DFT results

[DFT-r2SCAN] oxygen vacancy after NH addition in the near-interface region of an all-amorphous SiO₂-on-InGaZnO₄ stack (model #2), distance from interface 1 into the amorphous InGaZnO₄: 2.3 Å (remark: one site in one model; a metastable level in HSE06; the glass itself may hold the carrier; the passivant doesn't stay bonded at the defect; includes a wider rearrangement of the stack; the same calculation in HSE06 missed its lab check): thermodynamic transition level ε(+2/+1) relative to the valence band maximum of amorphous InGaZnO₄ = 1.10 eV, thermodynamic transition level ε(+1/0) relative to the valence band maximum of amorphous InGaZnO₄ = 0.19 eV
[TASK] an O vacancy with added S near the interface of amorphous Al2O3 on amorphous InGaZnO4, 0.4 Å into the amorphous Al2O3 from interface 2 (remark: one site in one model; the glass itself may hold the carrier; includes a wider rearrangement of the stack; its depth differs with its charge; the same calculation in HSE06 missed its lab check): thermodynamic transition level ε(+4/+2) relative to the valence band maximum of amorphous InGaZnO₄ = 0.28 eV